compound, symmetry, system, expt., theory, remark, result
MoCu2Cl6, No. 148, "free-standing 2D crystal, 1 layer", -, rev-vdW-DF2, -, density of states within about 0.2 eV of the Fermi energy 0.520 states/eV per atom; spin polarization ratio near the Fermi energy 99.98 %; largest atomic spin magnetic moment 1.768 μ_B
PdMn2Sc3Ge3(010) surface, No. 38, 16.9 Å film, -, r2SCAN, not the ground state, net magnetic moment μ 0.9 μB per atom
HfTiN2, I41/amd, -, -, PET-OMat-S (machine-learned potential), -, K0 257 GPa
Sn3Ti2S6Se4, No. 12, "free-standing 2D crystal, 1 layer", -, HSE06+D3(BJ), -, E_vac − EF 6.2 eV
Zn5Zr4Hf(110) surface, No. 123, 7.0 Å film, -, MACE-MPA-0 (machine-learned potential), -, surface formation energy 1.7 J/m²
24R-carborundum, -, "substitutional F on the C site (site 1 of 8), 4.17% F", "undoped SiC (24R, R3m): band gap 2.73 eV (8 K, exciton energy gap)", HSE06, "doubtful: the moment doesn't fit the electron count, so bands are partly filled on this k-mesh", calculated largest eigenvalue gap in the neighborhood of the Fermi level 0.732 eV; calculated energy gap between occupied and unoccupied states 0.000 eV; total spin moment per cell 0.556 μ_B; largest atomic spin magnetic moment 0.062 μ_B
Hg2MgTe3(010) surface, No. 9, 20.6 Å film, -, HSE06, -, surface formation energy 0.2 J/m²
W2Ta5(0001) surface, No. 166, 6.5 Å film, -, HSE06, -, calculated band gap Eg 0.0 eV
A-type Y2O3, P-3m1, "N substituting for O (6-fold site), 1 in 18", -, r2SCAN, -, a-axis lattice constant 3.664 angstrom; lattice constant c 5.850 angstrom; avg. dopant–NN distance (6 neighbors) 2.595 angstrom; per-atom volume change ΔV/V0 0.540 %
HfO2, Pca21, "(110) surface, 10.9 Å film", -, HISS, -, ionisation energy 7.2 eV
Ru2Ba3KO9, No. 164, "substitutional P on the O site (5-fold site), 1 in 18", -, HSE12s, not the ground state, total spin moment per cell 9 μ_B; largest atomic spin magnetic moment 1.694 μ_B
Bi2Rh7NiMg10, No. 44, middle pair, -, r2SCAN, -, density of states within about 0.4 eV of the Fermi energy 0.445 states/eV per atom; pairwise interaction energy ΔE_int (positive = repulsive) -0.012 eV
GaNaAs(001) surface, No. 12, 14.2 Å film, -, HSE06, -, surface formation energy 0.2 J/m²
NiPdLaGe2(100) surface, No. 129, 4.2 Å film, -, r2SCAN, -, surface formation energy 1.3 J/m²
PdP2S6, C2, "sheet, 1 layer", -, r2SCAN+D3(BJ), -, electron affinity 5.5 eV
MoW2S4Te2, -, free-standing 2D crystal, -, r2SCAN, -, a-axis lattice constant 3.305 angstrom; length of lattice vector b 17.07 angstrom; geometric thickness (center to center of the outermost atoms) 3.531 angstrom
Ca3Pt2Ge3, P21/m, "neutral C interstitial, 32-atom cell", -, HSE06, -, density of states within about 0.4 eV of the Fermi energy 0.366 states/eV per atom
RhSbO4, No. 109, -, -, HSE06, -, calculated largest eigenvalue gap in the neighborhood of the Fermi level 1.984 eV; calculated energy gap between occupied and unoccupied states 1.984 eV
Ge, P-3m1, "Mo substituting for Ge, 1 in 36", -, TASK, -, total spin moment per cell 2 μ_B; largest atomic spin magnetic moment 1.940 μ_B
PdTi2Si2, No. 127, -, -, HSE12s, -, density of states within about 0.4 eV of the Fermi energy 0.380 states/eV per atom
In2AuNiPd(11-20) surface, No. 156, 6.6 Å film, -, PBEsol, -, E_vac − EF 4.5 eV
aluminium nitride (AlN), No. 225, "substitutional Mo on the Al site, 1 in 27", -, r2SCAN+D3(BJ)-ATM, -, ΔE_sub 4.4 eV
MgIrZn2O6, R3, "neutral H interstitial, 40-atom cell", -, r2SCAN+rVV10+SOC, -, density of states within about 0.4 eV of the Fermi energy 0.421 states/eV per atom
Mo5Ge3, C2/c, "Bi substituting for Ge (next to 10 Mo), 1 in 12", -, r2SCAN+SOC, -, density of states within about 0.4 eV of the Fermi energy 0.686 states/eV per atom